Simulation summary

When the reaction Si2H6* → SiH3SiH2* + H* on Si-terminated TiSi(210) (axes b < c < a) is calculated with harmonic transition-state theory on rev-vdW-DF2 (remark: this method missed its lab check on barriers; an adsorbate has partly split; the barrier may be far too high, as the path may not begin at the reactant's lowest pose; no saddle, as the path falls straight to the products), the log10 of the forward rate constant in s⁻¹ at 200 °C is 10.2, the log10 of the forward rate constant in s⁻¹ at 300 °C is 10.7 and the log10 of the forward rate constant in s⁻¹ at 400 °C is 11.0.

We ran harmonic transition-state theory on optB88-vdW//rev-vdW-DF2 on BH$_{2}$OC(CH$_{3}$)(CHC(CH$_{3}$)(O))* → BHOC(CH$_{3}$)(CHC(CH$_{3}$)(O))* + H* on Ir(211) (remark: the same calculation in rev-vdW-DF2 missed its lab check on barriers; a bond is so stretched that an adsorbate may be little more than its pieces; a lower, chelated state may have been missed; the path may not begin at the reactant's pose; no saddle, as the path falls straight to the products) and found that its log10 of the forward rate constant in s⁻¹ at 200 °C is 11.1, its log10 of the forward rate constant in s⁻¹ at 300 °C is 11.4 and its log10 of the forward rate constant in s⁻¹ at 400 °C is 11.6.

We ran harmonic transition-state theory on RPBE//rev-vdW-DF2 on the reaction Al(dmap)Cl2* → AlCl2* + dmap* on Al-terminated Ni2Al3(10-11) (dmap: 1-dimethylamino-2-propoxide) (remark: DFT didn't follow the whole path) and found that its log10 of the forward rate constant in s⁻¹ at 200 °C is 2.9, its log10 of the forward rate constant in s⁻¹ at 300 °C is 4.7, its log10 of the forward rate constant in s⁻¹ at 400 °C is 6.1, its log10(k$_{rev}$/s⁻¹) at 300 °C, per site at unit coverages is 3.4 and its log10 of the probability of reaction per surface impingement from the gas at 300 °C is -7.6.

We ran harmonic transition-state theory on optB88-vdW//rev-vdW-DF2 on the reaction chd* → cyclo[CH2CHCHCHCHCH]* + H* on Ru(0001) precovered with 1.3 PhEt per nm² (1.59 nm² cell, PhEt: ethylbenzene, chd: 1,3-cyclohexadiene) (remark: the same calculation in rev-vdW-DF2 missed its lab check on clean surfaces' barriers; may be too fast, as any rise to the separated fragments isn't counted) and found that its log10 of the forward rate constant in s⁻¹ at 200 °C is 13.0, its log10 of the forward rate constant in s⁻¹ at 300 °C is 13.0 and its log10 of the forward rate constant in s⁻¹ at 400 °C is 13.0.

When the reaction Si2H6* → 2 SiH3* on Si-terminated CoSi2(111) precovered with 3.4 (EtCp) per nm² (1.49 nm² cell) is calculated with harmonic transition-state theory on optB88-vdW//rev-vdW-DF2 (remark: the same calculation in rev-vdW-DF2 missed its lab check on clean surfaces' barriers; the layer has a lower arrangement that the search missed; DFT didn't follow the whole path), the log10 of the forward rate constant in s⁻¹ at 200 °C is -13.3, the log10 of the forward rate constant in s⁻¹ at 300 °C is -9.2, the log10 of the forward rate constant in s⁻¹ at 400 °C is -6.3 and the log10(reaction probability per collision from the gas) at 300 °C, site blocking by the layer ignored is -20.1.

We ran harmonic transition-state theory on RPBE//rev-vdW-DF2 on CH$_{3}$OH* dissociation to CH$_{3}$O* and H* on Rh(211) with 1.7 preadsorbed methylcyclopentadienyl groups per nm² (1.78 nm² cell) (remark: the layer has a lower arrangement that the search missed) and found that its log10 of the forward rate constant in s⁻¹ at 200 °C is 7.2, its log10 of the forward rate constant in s⁻¹ at 300 °C is 8.2, its log10 of the forward rate constant in s⁻¹ at 400 °C is 8.9 and its log10(k$_{rev}$/s⁻¹) at 300 °C, per site at unit coverages is 3.8.

We ran harmonic transition-state theory on RPBE//rev-vdW-DF2 on the reaction RuF5* → RuF4* + F* on Ru/Si-terminated CsCl-type RuSi(110) precovered with 4.1 I per nm² (0.97 nm² cell) (remark: the surface itself rearranges; an adsorbed state may be short-lived; it may split as it lands; the layer rearranges into a higher form than its reference, and a lower one may exist; no saddle, as the path falls straight to the products; may be too fast, as any rise to the separated fragments isn't counted) and found that its log10 of the forward rate constant in s⁻¹ at 200 °C is 12.0, its log10 of the forward rate constant in s⁻¹ at 300 °C is 12.2 and its log10 of the forward rate constant in s⁻¹ at 400 °C is 12.3.

We ran harmonic transition-state theory on rev-vdW-DF2 on the reaction Al(iPr-amd)(C2H5)* → Al(C2H5)* + iPr-amd* on Al/Cu-terminated θ-CuAl2(101) (iPr-amd: N,N'-diisopropylacetamidinate) (remark: this method missed its lab check on barriers; a much lower path may exist; DFT didn't follow the whole path) and found that its log10 of the forward rate constant in s⁻¹ at 200 °C is -0.5, its log10 of the forward rate constant in s⁻¹ at 300 °C is 1.8, its log10 of the forward rate constant in s⁻¹ at 400 °C is 3.4 and its log10(k$_{rev}$/s⁻¹) at 300 °C, per site at unit coverages is 3.9.